{"formula": "initially clean Ge(100)-p(2×2) (asymmetric dimers) with 1.6 O/nm² added", "case": "recoil ejection of GeO from the surface, kick along the outward normal to the entire GeO group with the ligands it shares with neighbours, 3 Ge–Ge, 1 Ge–O and 1 O–Ge surface bonds, Ge 0.82 Å beneath the top atom, cell area 1.28 nm², 0 K", "xc": "r²SCAN molecular dynamics", "remark": "not checked against measurements", "estimated residual outward kinetic energy of GeO after escape, for a recoil energy of 6.565 eV [eV]": 0.04, "estimated residual outward kinetic energy of GeO after escape, for a recoil energy of 7.292 eV [eV]": 0.60, "estimated residual outward kinetic energy of GeO after escape, for a recoil energy of 7.819 eV [eV]": 0.96}